First-principles data

| compound | space group | case | functional | remark | result |
|---|---|---|---|---|---|
| non-crystalline InGaZnO₄ | - | In atom (bonded to 6 O at 2.11 to 2.33 Å), melt-quench model no. 4, without defects | r2SCAN with semicore states | such values missed their lab check, which had only other elements; a learned potential made the glass | C_Q(¹¹⁵In) -168 MHz |
| neutral H atom interacting with a neutral Zn atom in vacuum | - | lowest-energy electronic solution found, head-on encounter, energy as ECM | scalar-relativistic MP2 | not checked against measurements | distance of closest approach r0 at E = 1000 eV 0.1608 Å; distance of closest approach r0 at E = 3000 eV 0.0813 Å |
| gaseous Co(CO)2(NO) | - | - | ωB97X-D3(BJ) | spin-contaminated | magnitude of the dipole moment 2.13 D |
| Ru-substituted RuAl(100) (Al-terminated, one Al → Ru, site depth 2.8 Å) | - | - | r2SCAN+rVV10 on rescaled rev-vdW-DF2 geometries | the same calculation in rev-vdW-DF2 missed its lab check on pure metals; magnetic, but relaxed without spin | energy to replace one aluminum atom with ruthenium using the elemental solids as reservoirs 2.52 eV |
| the gas-phase dissociative ionization e⁻ + BeBr2 → BeBr + Br⁺ + 2 e⁻ | - | - | ωB97M-V//ωB97X-D3(BJ) | not checked against measurements | thermochemical threshold at 0 K 16.57 eV |
| otherwise bromine-terminated Si(001) 2x1 surface | - | reaction Ge2H6(g) → GeH3* + GeH3* (dissociative adsorption) at the two atoms of one dimer (bare Si and bare Si), 2.36 nm² slab cell | transition-state theory on r2SCAN+rVV10 | this method missed its lab check on barriers; a lower path may exist | log₁₀ of the first-order rate constant for reaction from the adsorbed state, in s⁻¹, at 800 °C 9.1; log₁₀ of the first-order rate constant for reaction from the adsorbed state, in s⁻¹, at 1000 °C 9.6 |
| HNMe2 adsorbed on bare Si0.5Ge0.5(100), with buckled dimers (p(2×2)) | - | coverage 0.82 per nm², intact | r2SCAN+rVV10 | one random arrangement of the alloy | surface deformation energy 0.24 eV; molecular deformation energy on adsorption 0.06 eV; interaction energy of the deformed adsorbate and surface -2.29 eV; nonlocal dispersion contribution to the adsorption energy -0.28 eV |
| gallium phosphide (GaP) | - | Zr dopant on a Ga site (Zr_Ga), net charge +1 e | HSE06 | from a small supercell, whose images affect the defect strongly | onsite force constant Φii of the zirconium atom along any direction 14.3 eV/Å² |
| elementary step Al(CH₃)₂* + TaCl₅* → Al(CH₃)₂Cl* + TaCl₄* on Al-terminated Al₃Ta(110) | - | - | harmonic transition-state theory on r2SCAN+rVV10//rev-vdW-DF2 | the same calculation in rev-vdW-DF2 missed its lab check on barriers | log10 of the forward rate constant in s⁻¹ at 200 °C, per site at unit coverages 10.2; log10 of the forward rate constant in s⁻¹ at 300 °C, per site at unit coverages 10.6; log10 of the forward rate constant in s⁻¹ at 400 °C, per site at unit coverages 10.8 |
| W | Im-3m | Co on W's site at the top of the slip by 1/2[11-1] on (112) | r²SCAN | - | local magnetic moment on Co in the site adjacent to the fault plane 1.64 μB; m_Co away from the fault (bulk-like site) 1.89 μB |
| gaseous InHEt | - | name: ethylhydridoindium | CCSD(T)//ωB97X-D3(BJ) | not checked against measurements | ionization energy without geometry relaxation 7.00 eV; adiabatic ionization energy (AIE) 6.14 eV; E(neutral) − E(anion) with both at the neutral equilibrium geometry 0.92 eV; adiabatic electron affinity (EA_a) 1.35 eV; vertical photodetachment energy of the anion 1.60 eV |
| the gas-phase reaction YCl2(NHtBu) → YCl2 + NHtBu | - | - | PBE0-D3(BJ) | - | Y-N bond length to the leaving ligand in the reactant 2.097 Å; total bond order to the leaving ligand (Wiberg-Mayer analysis) 1.06; relaxed force constant of the bond that breaks 256 N/m; atoms-in-molecules (AIM) charge on the leaving ligand in the reactant -0.62 e; electronic dissociation energy to unrelaxed fragments 399 kJ mol⁻¹ |
| amorphous TiO2 with 4.1 OH per nm² | - | inhibitor layer of butanethiol (bound by BuSH + OH* → C4H9S* + H2O), 1.46 nm² cell | ωB97M-V//r2SCAN+rVV10 | r2SCAN+rVV10 missed its lab check on layers' densities and losses; one patch of a glass that a learned potential made; the full layer is unfavourable at 200 °C and 100 Pa | θ_sat, until sites run out or further molecules gain over 0.6 eV less than the first 2.7 molecules per nm² |
| Cu₂O(100) surface bearing 5.6 bridging OH groups per nm², representing the native oxide of copper | - | reaction [C2H5O]* + MoCl5 → Cl* + [C2H5O]MoCl4 at a full inhibitor layer of ethanol (bound by EtOH + OH* → C2H5O* + H2O; 5.6 per nm²), cell footprint 1.43 nm², gas pressure set to 10 Pa | transition-state theory on HSE06-D3(BJ)//r2SCAN+rVV10 | not checked against measurements; from a constrained structure, not a true saddle; its electronic state is in doubt; with estimated vibrations | decadic logarithm of the reaction probability per incident molecule at 400 °C -2.4 |
| methylated amorphous SiO2 (a model of SiOCH), with 2.8 Si-CH3 and 1.4 OH per nm² | - | reaction C3H9OSi* + H* → C3H10OSi at a full inhibitor layer of (dimethylamino)trimethylsilane (bound by SiMe3(NMe2) + H* → SiC3H9* + C2H7N; 0.7 per nm²), 1.45 nm² cell | HSE06-D3(BJ)//r2SCAN+rVV10 | r2SCAN+rVV10 missed its lab check on layers' densities and losses; from a constrained structure, not a true saddle; one patch of a glass that a learned potential made; the products lie above the transition state; the saddle may be that of another motion; the slab may have a lower form | energy barrier 5.80 eV |
| amorphous oxide with a metal composition of In:Ga:Zn = 1:1:2 | - | O atom (bonded to 1 In and 3 Zn; 3.09 Å from the defect) at interstitial H (charge +1; as a hydroxyl; nearest metals Ga at 2.3 Å, Zn at 2.4 Å, Ga at 2.7 Å, Zn at 2.9 Å and Ga at 3.6 Å) | HSE06 on r2SCAN geometries | such values missed their lab check; a learned potential made the glass | nuclear quadrupole coupling constant C_Q of ¹⁷O 0.73 MHz |
| CH₃CCH* → CH₂CCH* + H* on N/Ti-terminated TiN(100) | - | - | harmonic transition-state theory on r2SCAN+rVV10//rev-vdW-DF2 | the same calculation in rev-vdW-DF2 missed its lab check on barriers | 200 °C forward rate constant, log10(k/s⁻¹) 3.6; 300 °C forward rate constant, log10(k/s⁻¹) 5.3; 400 °C forward rate constant, log10(k/s⁻¹) 6.6; lg(k_rev/s⁻¹) at 300 °C, site-normalised, unit coverages 2.8; log10 of the reactive sticking coefficient at 300 °C -5.7 |
| amorphous oxide with a metal composition of In:Ga:Zn = 2:2:1 | - | Ga atom (bonded to 5 O; 3.86 Å from the defect) at interstitial H (charge -1; as H on metal; nearest metals In at 1.7 Å, In at 3.1 Å, In at 3.2 Å, Ga at 3.4 Å and Ga at 3.5 Å) | r²SCAN | not checked against measurements; a learned potential made the glass; usually not the lowest form at this charge; includes a lasting rearrangement of the glass; without the cell's charged background, about 0.2 eV higher per unit of positive charge; with the core hole its sign may differ | Ga 1s binding energy shift in the initial-state approximation, relative to the Ga mean in the pristine film -0.02 eV; initial-state chemical shift of the Ga 1s XPS binding energy from the same atom's defect-free value 0.04 eV |
| Ce-substituted rutile TiO₂ (4 Ce_Ti per 8-f.u. cell) | - | one quasi-random cell, stress-free, space group P1, the ideal rutile cell's axes a ≤ b, single domain at 0 K and fixed strain | r2SCAN+rVV10 with PBEsol's Born charges and ε∞ | this method missed its lab check; the rutile cell is partly reconstructed; the cell is polar, so this may be a frozen ferroelectric's response; undoped rutile TiO2 comes out much too soft | average total (electronic + ionic) dielectric constant 35.8; zero-frequency relative permittivity along a 33.8; static relative permittivity along the b axis 33.6; static dielectric tensor component εcc 39.9 |
| amorphous In-Ga-Zn oxide (In:Ga:Zn = 4:1:1) | - | In atom (bonded to 6 O; 3.95 Å from the defect) at interstitial H (charge -1; as H on metal; nearest metals In at 1.9 Å, Zn at 2.0 Å, In at 2.0 Å, Ga at 3.2 Å and In at 3.5 Å) | HSE06 on r2SCAN geometries | such values missed their lab check, which had only other elements; a learned potential made the glass; usually not the lowest form at this charge | C_Q(¹¹⁵In) 182 MHz |
| interstitial oxygen in amorphous Ga₂O₃ | - | at the position where it settles into a peroxide moiety at charge 0, one O bridging Ga atoms at 1.88 and 2.08 Å, the other bridging Ga atoms at 1.88 and 2.01 Å | HISS | a learned potential made the glass; not checked against measurements, and a related check on crystals missed; one site in one model | (0/−2) CTL below the CBM 2.36 eV; (0/−2) CTL above the VBM 2.35 eV |
| gaseous ZrCpH3 | - | name: (cyclopentadienyl)trihydridozirconium | ωB97M-V without VV10//ωB97X-D3(BJ) | not checked against measurements | mean static electronic polarisability 14.7 Å^3 |
| m-HfO₂ | - | N–H complex (N_O–Hᵢ), charge -1, spin 1/2, on the O site with 3 Hf at a mean 2.08 Å, about C1 symmetry, nucleus: Hf with 7 O at 2.08 to 2.25 Å, 3.26 Å from the atom with the most spin | PBEsol on HSE06 geometries | this charge is never the stable one | net spin within the atom's Voronoi cell 0.138 electrons |
| monoclinic ZrO₂(1̄11), hydroxylated (4.5 bridging OH per nm²) | - | reaction MoOF4 → MoOF3* + F*, cell footprint 1.33 nm², gas pressure set to 10 Pa | transition-state theory on ωB97M-V//r2SCAN+rVV10 | r2SCAN+rVV10 missed its lab check on sticking probabilities; includes a rearrangement of the surface; with estimated vibrations | log10 k_fwd (k_fwd in s⁻¹, adsorbed reactant) at 250 °C -2.1 |